With r2SCAN+rVV10 shifted to the HSE06 gap, we obtain for C<sub>22</sub>H<sub>24</sub>CdCl<sub>2</sub>N<sub>8</sub>O<sub>2</sub>S<sub>2</sub> (No. 2) an absorption threshold for vertical transitions at α = 1 μm⁻¹ of 4.20 eV, a calculated optical absorption onset relative to E<sub>g</sub> of 0.02 eV, an absorption threshold for vertical transitions at α = 10 μm⁻¹ of 4.23 eV, a coefficient of direct absorption for 589 nm light of 0.00 per μm and an ideal solar cell efficiency η (thickness L = 0.5 μm, direct absorption) of 0.0 %.

Calculations on Ag<sub>4</sub>Ca<sub>2</sub>F<sub>9</sub> (No. 15) with HSE06 yield a calculated E<sub>gap</sub> of 0.14 eV.

Calculations on PdIr<sub>3</sub> (No. 139) with r2SCAN yield an optical reflectivity R at 450 nm of 76 %, an optical reflectivity R at 550 nm of 77 %, an optical reflectivity R at 633 nm of 78 % and an optical reflectivity R at 650 nm of 79 %.

Calculations on KMg4Mn6O15 (Im-3m) with r2SCAN+U yield an avg. Bader vol. (K) of 20.8 Å^3, an avg. Bader vol. (Mg) of 4.6 Å^3, an avg. Bader vol. (Mn) of 7.1 Å^3 and an avg. Bader vol. (O) of 13.4 Å^3.

Calculations on RuBaGe (No. 129) with r2SCAN+rVV10 yield a K<sub>0</sub> of 32 GPa.

Calculations on YFe2Al2B (P4/mmm) with r2SCAN yield a lightness (L*) of 71, a CIELAB a* of -1, a CIELAB b* (+ yellow, − blue) of 3 and a metric chroma C*<sub>ab</sub> of 4.

With r2SCAN, we obtain for CaCuTiP<sub>3</sub>O<sub>12</sub> (No. 161) a copper 3d occupation number per atom of 8.8, a DOS-weighted average of E − E<sub>VBM</sub> over occupied Cu 3d states of -3.61 eV, a titanium 3d occupation number per atom of 1.9, a DOS-weighted average of E − E<sub>VBM</sub> over occupied Ti 3d states of -4.28 eV, a phosphorus 3p occupation number per atom of 1.0 and a DOS-weighted average of E − E<sub>VBM</sub> over occupied P 3p states of -5.27 eV.

With r2SCAN, we obtain for WIn<sub>2</sub>Ba<sub>3</sub>O<sub>9</sub> (No. 71) a barium 5p occupation number per atom of 5.9, a DOS-weighted average of E − E<sub>VBM</sub> over occupied Ba 5p states of -10.98 eV, an indium 5s occupation number per atom of 0.5, a DOS-weighted average of E − E<sub>VBM</sub> over occupied In 5s states of -5.55 eV, an indium 5p occupation number per atom of 0.7 and a DOS-weighted average of E − E<sub>VBM</sub> over occupied In 5p states of -3.69 eV.